Simulation summary

Calculations on rhombohedral CsGeBr3 [R3m] (on the r2SCAN+rVV10 structure) with r²SCAN+rVV10 with independent particles and HSE06's gap, where absorption reaches 1 per μm yield a theoretical optical gap of 1.64 eV.

With G0W0 and the Wannier-Mott model, for the lowest exciton, which may be dark or indirect, we obtain for Sn₂BaS₅ [Pccn, orthorhombic] (using the r2SCAN-rVV10 relaxed structure) (remark: estimated for the indirect exciton, with the direct one at 2.72 eV, and with the binding by the Wannier–Mott model) a theoretical optical gap of 2.62 eV. Measurements on Sn2BaS5 (orthorhombic) find a band gap of 2.35 eV (single crystal, approximate value).